First-principles data

* HP2-SiS$_2$ [No. 14], at 600 K: r2SCAN percentage ratio of third-order to harmonic forces under classical thermal sampling 20, percentage share of four-phonon interactions in the scattering of heat-conducting phonons 17, coherences' conductivity κ$_C$ as a percentage of total lattice thermal conductivity 19
* InSiP3 [Pnma], at 300 K: r2SCAN percentage ratio of third-order to harmonic forces under classical thermal sampling 16, percentage share of four-phonon interactions in the scattering of heat-conducting phonons 12, coherences' conductivity κ$_C$ as a percentage of total lattice thermal conductivity 4
* tetragonal AgAuAl$_2$Te$_4$ [No. 82], at 300 K: r2SCAN+rVV10 percentage ratio of third-order to harmonic forces under classical thermal sampling 22, percentage share of four-phonon interactions in the scattering of heat-conducting phonons 32, coherences' conductivity κ$_C$ as a percentage of total lattice thermal conductivity 25
* cubic Na$_4$Al$_3$Ge$_3$O$_{12}$I [No. 218], at 600 K: r2SCAN percentage ratio of third-order to harmonic forces under classical thermal sampling 23, percentage share of four-phonon interactions in the scattering of heat-conducting phonons 28, coherences' conductivity κ$_C$ as a percentage of total lattice thermal conductivity 38
* infinite-layer SrFeO$_2$ [No. 123], at 600 K: r2SCAN+U percentage ratio of third-order to harmonic forces under classical thermal sampling 23, percentage share of four-phonon interactions in the scattering of heat-conducting phonons 15, coherences' conductivity κ$_C$ as a percentage of total lattice thermal conductivity 10
* wurtzite-derived Mg$_2$PN$_3$, at 300 K: r2SCAN percentage ratio of third-order to harmonic forces under classical thermal sampling 13, percentage share of four-phonon interactions in the scattering of heat-conducting phonons 5, coherences' conductivity κ$_C$ as a percentage of total lattice thermal conductivity 1
* orthorhombic CaSn$_2$O$_3$ [No. 62], at 300 K: r2SCAN+rVV10 percentage ratio of third-order to harmonic forces under classical thermal sampling 20, percentage share of four-phonon interactions in the scattering of heat-conducting phonons 7, coherences' conductivity κ$_C$ as a percentage of total lattice thermal conductivity 3
* high-pressure monoclinic NbS$_3$, at 300 K: r2SCAN+rVV10 percentage ratio of third-order to harmonic forces under classical thermal sampling 14, percentage share of four-phonon interactions in the scattering of heat-conducting phonons 4, coherences' conductivity κ$_C$ as a percentage of total lattice thermal conductivity 3
* cubic Nb$_3$Cr$_3$C [No. 227], at 300 K: r2SCAN percentage ratio of third-order to harmonic forces under classical thermal sampling 11, percentage share of four-phonon interactions in the scattering of heat-conducting phonons 4, coherences' conductivity κ$_C$ as a percentage of total lattice thermal conductivity 2
* rhombohedral Y$_3$Mg$_2$VS$_8$ [No. 166], at 300 K: r2SCAN percentage ratio of third-order to harmonic forces under classical thermal sampling 19, percentage share of four-phonon interactions in the scattering of heat-conducting phonons 7, coherences' conductivity κ$_C$ as a percentage of total lattice thermal conductivity 5
* monoclinic Ag$_2$MgP$_2$S$_6$ [No. 15], at 300 K: r2SCAN+rVV10 percentage ratio of third-order to harmonic forces under classical thermal sampling 18, percentage share of four-phonon interactions in the scattering of heat-conducting phonons 29, coherences' conductivity κ$_C$ as a percentage of total lattice thermal conductivity 13
* GaS [P-6m2], at 300 K: r2SCAN+rVV10 percentage ratio of third-order to harmonic forces under classical thermal sampling 16, percentage share of four-phonon interactions in the scattering of heat-conducting phonons 11, coherences' conductivity κ$_C$ as a percentage of total lattice thermal conductivity 0.00
* LiLa(CN2)2 [P21/m], at 600 K: r2SCAN percentage ratio of third-order to harmonic forces under classical thermal sampling 22, percentage share of four-phonon interactions in the scattering of heat-conducting phonons 30, coherences' conductivity κ$_C$ as a percentage of total lattice thermal conductivity 27
* orthorhombic LiCrSnS$_4$ [No. 74], at 300 K: r2SCAN percentage ratio of third-order to harmonic forces under classical thermal sampling 17, percentage share of four-phonon interactions in the scattering of heat-conducting phonons 5, coherences' conductivity κ$_C$ as a percentage of total lattice thermal conductivity 2
* MgCd4Se5 [R3m], at 300 K: r2SCAN+rVV10 percentage ratio of third-order to harmonic forces under classical thermal sampling 24, percentage share of four-phonon interactions in the scattering of heat-conducting phonons 31, coherences' conductivity κ$_C$ as a percentage of total lattice thermal conductivity 2
* monoclinic MgMnSi$_2$O$_6$ [No. 15], at 600 K: r2SCAN+U percentage ratio of third-order to harmonic forces under classical thermal sampling 19, percentage share of four-phonon interactions in the scattering of heat-conducting phonons 19, coherences' conductivity κ$_C$ as a percentage of total lattice thermal conductivity 34
* monoclinic Cr$_2$VS$_4$ [No. 8], at 600 K: r2SCAN percentage ratio of third-order to harmonic forces under classical thermal sampling 23, percentage share of four-phonon interactions in the scattering of heat-conducting phonons 7, coherences' conductivity κ$_C$ as a percentage of total lattice thermal conductivity 3
* rhombohedral Mg$_2$FeRuO$_6$ [No. 146], at 600 K: r2SCAN+U percentage ratio of third-order to harmonic forces under classical thermal sampling 21, percentage share of four-phonon interactions in the scattering of heat-conducting phonons 8, coherences' conductivity κ$_C$ as a percentage of total lattice thermal conductivity 10
* MgZnHfO4 [Imma], at 600 K: r2SCAN percentage ratio of third-order to harmonic forces under classical thermal sampling 24, percentage share of four-phonon interactions in the scattering of heat-conducting phonons 9, coherences' conductivity κ$_C$ as a percentage of total lattice thermal conductivity 10
* trigonal BiGeSbO$_6$ [No. 163], at 600 K: r2SCAN percentage ratio of third-order to harmonic forces under classical thermal sampling 18, percentage share of four-phonon interactions in the scattering of heat-conducting phonons 13, coherences' conductivity κ$_C$ as a percentage of total lattice thermal conductivity 18
* Sr2Al6O11 [Pnnm], at 600 K: r2SCAN percentage ratio of third-order to harmonic forces under classical thermal sampling 19, percentage share of four-phonon interactions in the scattering of heat-conducting phonons 18, coherences' conductivity κ$_C$ as a percentage of total lattice thermal conductivity 58
* FeRuP4 [P2/m], at 600 K: r2SCAN percentage ratio of third-order to harmonic forces under classical thermal sampling 16, percentage share of four-phonon interactions in the scattering of heat-conducting phonons 7, coherences' conductivity κ$_C$ as a percentage of total lattice thermal conductivity 1
* rock-salt MgSe [No. 225], at 300 K: r2SCAN percentage ratio of third-order to harmonic forces under classical thermal sampling 20, percentage share of four-phonon interactions in the scattering of heat-conducting phonons 21, coherences' conductivity κ$_C$ as a percentage of total lattice thermal conductivity 1
* rhombohedral Sc$_2$Se$_3$ [No. 166], at 300 K: r2SCAN+rVV10 percentage ratio of third-order to harmonic forces under classical thermal sampling 20, percentage share of four-phonon interactions in the scattering of heat-conducting phonons 6, coherences' conductivity κ$_C$ as a percentage of total lattice thermal conductivity 2
* Zn5TeSe4 [I-4m2], at 300 K: r2SCAN percentage ratio of third-order to harmonic forces under classical thermal sampling 21, percentage share of four-phonon interactions in the scattering of heat-conducting phonons 16, coherences' conductivity κ$_C$ as a percentage of total lattice thermal conductivity 1
* monoclinic Zn$_2$CoTeO$_6$ [No. 15], at 600 K: r2SCAN+U percentage ratio of third-order to harmonic forces under classical thermal sampling 21, percentage share of four-phonon interactions in the scattering of heat-conducting phonons 10, coherences' conductivity κ$_C$ as a percentage of total lattice thermal conductivity 10
* Gd2WO6 [P2/c], at 300 K: r2SCAN percentage ratio of third-order to harmonic forces under classical thermal sampling 14, percentage share of four-phonon interactions in the scattering of heat-conducting phonons 4, coherences' conductivity κ$_C$ as a percentage of total lattice thermal conductivity 11
* rhombohedral Sr$_6$ScAl(BO$_3$)$_6$ [No. 148], at 600 K: r2SCAN percentage ratio of third-order to harmonic forces under classical thermal sampling 18, percentage share of four-phonon interactions in the scattering of heat-conducting phonons 11, coherences' conductivity κ$_C$ as a percentage of total lattice thermal conductivity 33
* VSbSe3 [Pnma], at 600 K: r2SCAN+rVV10 percentage ratio of third-order to harmonic forces under classical thermal sampling 24, percentage share of four-phonon interactions in the scattering of heat-conducting phonons 16, coherences' conductivity κ$_C$ as a percentage of total lattice thermal conductivity 9
* ZnAlPS [R3m], at 300 K: r2SCAN percentage ratio of third-order to harmonic forces under classical thermal sampling 17, percentage share of four-phonon interactions in the scattering of heat-conducting phonons 8, coherences' conductivity κ$_C$ as a percentage of total lattice thermal conductivity 0.00
* orthorhombic SmCrS$_3$ [No. 62], at 600 K: r2SCAN percentage ratio of third-order to harmonic forces under classical thermal sampling 22, percentage share of four-phonon interactions in the scattering of heat-conducting phonons 9, coherences' conductivity κ$_C$ as a percentage of total lattice thermal conductivity 12
* orthorhombic AgB$_3$O$_5$ [No. 33], at 600 K: r2SCAN percentage ratio of third-order to harmonic forces under classical thermal sampling 15, percentage share of four-phonon interactions in the scattering of heat-conducting phonons 13, coherences' conductivity κ$_C$ as a percentage of total lattice thermal conductivity 50